Calculations on Ta2IrAl3 (P63/mmc) with mBEEF yield an electronic DOS in a window of about ±0.4 eV centered on the Fermi energy of 0.483 states/eV per atom. With MS0, we obtain for TaSe2 (P21/c) an electronic DOS in a window of about ±0.4 eV centered on the Fermi energy of 0.390 states/eV per atom. Calculations on Hf<sub>3</sub>Nb<sub>2</sub>Se<sub>9</sub>Te (No. 156) with r2SCAN yield an electronic DOS in a window of about ±0.4 eV centered on the Fermi energy of 0.317 states/eV per atom. Calculations on Zr8Ru3Zn (P4/mmm) with PBEsol yield an electronic DOS in a window of about ±0.4 eV centered on the Fermi energy of 0.860 states/eV per atom, a G<sub>H</sub> of 59.30 GPa, an E<sub>Hill</sub> of 155.4 GPa, a stiffness matrix element C11 of 244.4 GPa, a stiffness matrix element C12 of 91.37 GPa and a stiffness matrix element C13 of 99.35 GPa. Calculations on Nb4Co3Ni3Al2 (Pm) with HSE06 yield an electronic DOS in a window of about ±0.4 eV centered on the Fermi energy of 0.756 states/eV per atom. Calculations on La<sub>3</sub>Cu<sub>4</sub>Sn<sub>4</sub> (No. 217) (on the lattice of La3Cu4Ga4) with PBEsol yield an electronic DOS in a window of about ±0.4 eV centered on the Fermi energy of 0.590 states/eV per atom. With r2SCAN, we obtain for ordered Sn<sub>0.5</sub>Si<sub>0.5</sub>C<sub>2</sub>P<sub>4</sub> (No. 215) an electronic DOS in a window of about ±0.4 eV centered on the Fermi energy of 0.561 states/eV per atom. With LDA, we obtain for Au<sub>5</sub>CoCu<sub>4</sub>Bi<sub>2</sub> (No. 8) (on the lattice of Ni5CoCu4Bi2) an electronic DOS in a window of about ±0.4 eV centered on the Fermi energy of 0.510 states/eV per atom, a spin polarization around the Fermi energy of -29.04 % and a highest spin moment of any atom of 0.676 Bohr magnetons. Calculations on Zr<sub>2</sub>NbSnS<sub>8</sub> (No. 10) with optB88-vdW yield an electronic DOS in a window of about ±0.4 eV centered on the Fermi energy of 0.287 states/eV per atom. Calculations on In<sub>4</sub>Pd<sub>6</sub>SnPb (No. 12) with HSE06 yield an electronic DOS in a window of about ±0.4 eV centered on the Fermi energy of 0.245 states/eV per atom. Calculations on Zr<sub>2</sub>Ta<sub>2</sub>FeCo (No. 90) with PBEsol yield an electronic DOS in a window of about ±0.4 eV centered on the Fermi energy of 1.175 states/eV per atom. With rev-vdW-DF2, we obtain for BaSrAu2Sn (Imm2) (Imm2 order with 47% unlike pairs) an electronic DOS in a window of about ±0.4 eV centered on the Fermi energy of 0.403 states/eV per atom. Calculations on ZrTaV<sub>4</sub> (No. 51) with HSE06 yield an electronic DOS in a window of about ±0.4 eV centered on the Fermi energy of 1.187 states/eV per atom. Calculations on HfNbCrN<sub>3</sub> (No. 12) with MS-PBEl (remark: not the ground state) yield an electronic DOS in a window of about ±0.4 eV centered on the Fermi energy of 0.373 states/eV per atom, a spin polarization around the Fermi energy of 12.87 % and a highest spin moment of any atom of 2.923 Bohr magnetons. With r2SCAN, we obtain for NbWMn2 (Pm-3m) an electronic DOS in a window of about ±0.4 eV centered on the Fermi energy of 0.769 states/eV per atom and a relative energy E<sub>rel</sub> (reference: Fm-3m ordering) of 4.723 meV per atom. Calculations on Sr<sub>3</sub>LaTa<sub>2</sub>Fe<sub>2</sub>O<sub>12</sub> (No. 1) (no spin) with r2SCAN yield an electronic DOS in a window of about ±0.4 eV centered on the Fermi energy of 0.529 states/eV per atom and an energy difference E − E(FM start) of 1057 meV per Fe atom. Calculations on ordered ZrS<sub>1.25</sub>Se<sub>0.5</sub>Te<sub>0.25</sub> (No. 156) with HSE06+D3(BJ) (remark: doubtful: the average over energy may be far from the value at the Fermi level itself, and can even change the other way) yield an electronic DOS in a window of about ±0.4 eV centered on the Fermi energy of 0.272 states/eV per atom. Calculations on Mo<sub>5</sub>Ge<sub>3</sub> (No. 140) with HSE06 yield an electronic DOS in a window of about ±0.4 eV centered on the Fermi energy of 0.496 states/eV per atom. With optB86b-vdW, we obtain for MoFeGa (No. 44) (spins 120° spiral) an electronic DOS in a window of about ±0.4 eV centered on the Fermi energy of 0.734 states/eV per atom and a highest spin moment of any atom of 0.021 Bohr magnetons. With r2SCAN, we obtain for Sn<sub>4</sub>Si<sub>7</sub>C (No. 6) (-2% biaxial strain in the (010) plane) an electronic DOS in a window of about ±0.4 eV centered on the Fermi energy of 0.132 states/eV per atom, an E(ε) − E(0) of 8.999 meV per atom and a half-trace of the in-plane stress tensor (compression negative) of -3.163 GPa. With OFR2, we obtain for W2V2S5Te3 (Pm) (-2.25% (100) biaxial strain, out-of-plane dimension fixed) an electronic DOS in a window of about ±0.4 eV centered on the Fermi energy of 0.543 states/eV per atom. With r2SCAN, we obtain for Sn<sub>5</sub>Ge<sub>10</sub>Pb (No. 156) an electronic DOS in a window of about ±0.4 eV centered on the Fermi energy of 0.102 states/eV per atom. With PBEsol, we obtain for InSb (No. 53) (+3% uniaxial strain along [001]) an electronic DOS in a window of about ±0.4 eV centered on the Fermi energy of 0.532 states/eV per atom and a uniaxial stress (+ tensile, − compressive) of 2.094 GPa. With OFR2, we obtain for BaSr<sub>2</sub>RuSb<sub>2</sub>O<sub>6</sub> (No. 156) (+1% biaxial strain in the (0001) plane) an electronic DOS in a window of about ±0.4 eV centered on the Fermi energy of 0.342 states/eV per atom. With r2SCAN, we obtain for Ti<sub>5</sub>Co<sub>2</sub> (No. 15) (at 15 GPa) (remark: doubtful: the average over energy may be far from the value at the Fermi level itself, and can even change the other way) an electronic DOS in a window of about ±0.4 eV centered on the Fermi energy of 0.936 states/eV per atom. With HSE06+D3(BJ), we obtain for ordered SnTaTe<sub>0.25</sub>Se<sub>0.75</sub> (No. 107) an electronic DOS in a window of about ±0.4 eV centered on the Fermi energy of 0.385 states/eV per atom. With LDA, we obtain for Y10CdAg (I4/mmm) an electronic DOS in a window of about ±0.4 eV centered on the Fermi energy of 1.491 states/eV per atom. With BEEF-vdW, we obtain for Mn<sub>3</sub>Co<sub>4</sub>Ge (No. 65) an electronic DOS in a window of about ±0.4 eV centered on the Fermi energy of 0.636 states/eV per atom, a spin polarization around the Fermi energy of 68.90 % and a highest spin moment of any atom of 3.032 Bohr magnetons. With r2SCAN, we obtain for SrCa7Ni4 (P1) an electronic DOS in a window of about ±0.4 eV centered on the Fermi energy of 0.786 states/eV per atom. Calculations on CoAu<sub>2</sub>SnIn (No. 156) (spins ferromagnetic) with PBEsol yield an electronic DOS in a window of about ±0.4 eV centered on the Fermi energy of 0.673 states/eV per atom, a spin polarization around the Fermi energy of -44.06 % and a highest spin moment of any atom of 0.902 Bohr magnetons. With r2SCAN, we obtain for CrMoSi<sub>2</sub>C<sub>4</sub> (No. 156) (on the lattice of NbMoSi2C4) an electronic DOS in a window of about ±0.4 eV centered on the Fermi energy of 0.253 states/eV per atom, a spin polarization around the Fermi energy of 8.63 % and a highest spin moment of any atom of 2.285 Bohr magnetons. With PBEsol, we obtain for Ta4Rh4As3P (Pm) an electronic DOS in a window of about ±0.4 eV centered on the Fermi energy of 0.600 states/eV per atom.